Calculated properties

When a free-standing 1.24 nm thick (111) film of TiSi2 in Fddd (with a the shortest axis and c the longest, 20 atomic layers, both faces Si-terminated and cut 0.28 Å above the next Si layer, with 4.4 N atoms/nm² adsorbed in an ordered layer on the top face) is calculated with r2SCAN, the N height above the topmost atom of the film is -0.14 Å, the d_min(N_ads–Si) is 1.72 Å and the d_min(N_ads–Ti) is 2.01 Å.